DFT results

formula, space group, case, functional, remark, result
cubic Laves phase HfNi2, -, "substitutional Pd impurity at the Ni site (Pd_{Ni}), 1/16 substitution", RPBE, -, N(E) within ~0.4 eV of E_F 0.771 states/eV per atom
ordered GeS0.5Se0.5, P21/m, "2D form, 1 ML", rev-vdW-DF2, doubtful, cleavage energy E_cl 0.49 J m-2